First-principles data

LiBaP (space group P63/mmc, hexagonal), neutral interstitial F atom, calculated in a cell of 24 atoms by PBEsol+D3(BJ) (remark: doubtful: the moment doesn't fit the electron count, so bands are partly filled on this k-mesh) → total magnetization of the cell 0.614 μ_B, highest spin moment of any atom 0.090 μ_B
Ti5TaAl2C4 (space group P-3m1), neutral Ta vacancy, 48-atom cell by DFT-LDA → density of states within about 0.4 eV of the Fermi energy 0.306 states/eV per atom
AuSi7C8 (space group P1, triclinic), middle pair by r2SCAN meta-GGA → minimum distance between the two gold atoms 4.532 Å
beta-cobalt by DFT (PBEsol) → lattice parameter a 3.467 Å, theoretical density 9.394 g/cc, mean nearest-neighbour distance 2.451 Å, average distance between Co and its 12 nearest neighbours 2.451 Å; vs experiment: a = 3.552 Å (fcc, 298 K, metastable phase), density 8.8 g/cm³ (fcc, 298 K)
Ca2Pt3InGa4 (space group C222, orthorhombic), substitutional Zn on the Ga site (site 1 of 3), 1 of 12 replaced by DFT (PBEsol) → density of states within about 0.4 eV of the Fermi energy 0.440 states/eV per atom
CuAl7 (space group P1, triclinic), neutral interstitial C atom, calculated in a cell of 32 atoms by MS1 → density of states within about 0.4 eV of the Fermi energy 0.351 states/eV per atom
CaCuBi (space group Pnma), (010) surface, 11.5 Å film by HSE06 hybrid DFT (remark: doubtful: it includes the strain energy of another functional's geometry) → specific surface energy 0.67 J m-2
Ru2CoCu (space group P-6m2) by r2SCAN meta-GGA → lattice parameter a 2.628 Å, c 8.401 Å, theoretical density 10.73 g/cc, mean nearest-neighbour distance 2.550 Å, shortest nearest-neighbor distance 2.523 Å